Computed values

Within PW91, the (11-20) surface of HfTi2 [P-6m2] (11.6 Å film) is found to have a WF of 3.78 eV.
bcc Au was studied in PBE, where its avg. distance from Au to its 8 NNs equals 2.860 angstrom.
Within PBE, tetragonal In4K [I4/mmm, no. 139] is found to have a computed band-gap energy of 0.00 eV.
In2GaAlSb4 [Cm] was studied in r2SCAN, where its lattice constant a equals 14.87 angstrom, its b lattice parameter equals 4.490 angstrom, its lattice parameter c equals 7.787 angstrom, its ρ equals 5.273 g cm⁻³, its average nearest-neighbor distance equals 2.706 angstrom and its interaxial angle β in the conventional cell equals 99.93 °.
Within PBE+D3(BJ), VS2 [P-3m1] is found to have an E_form of -0.99 eV atom⁻¹.
the (100) tetragonal PSnSr surface [P4/nmm, no. 129] (10.8 Å thick) was studied in MACE-MPA-0 (machine-learned potential), where its surface formation energy equals 0.65 J/m^2.
Within rev-vdW-DF2, a sheet of BP [P63/mmc] (3 layers) is found to have a computed band-gap energy of 0.18 eV. As measured, bulk BP (zinc blende, F-43m) has a band gap of 2.0 eV.
Within PBE, trigonal AlCu2InO4 [P-3m1, no. 164] is found to have a lattice constant a of 3.110 angstrom and a lattice parameter c of 11.64 angstrom.
A neutral Ni vacancy (site 2 of 2) in MgNiO2 [C2/m] (24-atom cell, from the pure elements) was studied in r²SCAN+rVV10 (remark: doubtful: it includes the strain energy of another functional's geometry), where its E_f equals 2.37 eV.
Within PBEsol, monoclinic NbS4Sc [P2/m, no. 10] is found to have an electronic density of states near the Fermi level (within about 0.2 eV) of 0.141 states/eV per atom.
Zr4PtPd3Si4 [Pm] was studied in HSEsol, where its computed highest occupied to lowest unoccupied eigenvalue gap equals 0.000 eV.
Within r²SCAN+D3(BJ), monoclinic SeTe5 [C2, no. 5] is found to have a ρ of 5.992 g cm⁻³, an average nearest-neighbor distance of 2.733 angstrom, a lattice constant a of 13.78 angstrom, a b lattice parameter of 4.502 angstrom, a lattice parameter c of 7.650 angstrom and an interaxial angle β in the conventional cell of 123.1 °.
the (110) tetragonal AgCl2Li surface [P4/mmm, no. 123] (10.7 Å thick) was studied in RPBE (remark: doubtful: it includes the strain energy of another functional's geometry), where its surface formation energy equals -0.09 J/m^2.
the (110) tetragonal Ga2NiPt surface [P4/mmm, no. 123] (4.2 Å thick) was studied in MACE-MPA-0 (machine-learned potential), where its surface formation energy equals 0.70 J/m^2.
orthorhombic B4Mn4Ti3V [Amm2, no. 38] was studied in PBEsol, where its electronic density of states near the Fermi level (within about 0.4 eV) equals 0.827 states/eV per atom, its spin polarization near EF equals 0.69 %, its maximum local spin moment equals 0.196 μB and its enthalpy of mixing ΔH_mix from the Fmmm end members VMnB and TiMnB equals 2.358 meV/atom.
Within PBEsol, Ga substituting for Cu in CoRuCuAl [I-4m2] (1 in 8) (remark: doubtful) is found to have a total spin moment ms of the cell of 12.93 μB.
Within r2SCAN, a freestanding sheet of orthorhombic CuTe (2-layer) is found to have a WF of 4.66 eV.
A thin (110)-oriented layer of CdO (approximately 8 Å thick) was studied in PBEsol, where its WF equals 4.92 eV.
the (11-20) trigonal As2GaIn2P surface [P3m1, no. 156] (8.3 Å thick) was studied in PBEsol, where its surface formation energy equals 0.59 J/m^2.
Within r2SCAN, NbWSe2Te2 [P-6m2] (remark: doubtful) is found to have an electronic density of states near the Fermi level (within about 0.4 eV) of 0.482 states/eV per atom.
Within PBEsol, ZrNi4Zn [F-43m] is found to have an electronic density of states near the Fermi level (within about 0.4 eV) of 0.681 states/eV per atom.
Within MACE-MPA-0 (machine-learned potential), orthorhombic IrSi2Ta [Pmn2_1, no. 31] is found to have a volume of 14.1 Å³ per atom.
tetragonal GeHfO8SiZr [I-4, no. 82] was studied in PBEsol, where its enthalpy of mixing ΔH_mix from the I-4 end members Hf2GeSiO8 and Zr2GeSiO8 equals 0.441 meV/atom.
Within PW91, neutral interstitial O in rhombohedral HfMgO3 [R3c, no. 161] (40-atom supercell) is found to have a computed widest band gap in the vicinity of the Fermi level of 4.139 eV and a computed highest occupied to lowest unoccupied eigenvalue gap of 4.139 eV.